Computed values

HSE06 gives a Ga vacancy with added 2 H near the interface of amorphous Al2O3 on amorphous InGa3Zn2O8 (2.2 Å into the amorphous InGa3Zn2O8 from interface 1) (remark: one site in one model; the defect moves or rebonds away from this site; not checked against measurements) an interstitial-H binding energy (positive if bound) relative to 2 separate H_i 5.5 Å into amorphous InGa₃Zn₂O₈, Fermi energy at the a-InGa₃Zn₂O₈ CBM of 1.03 eV.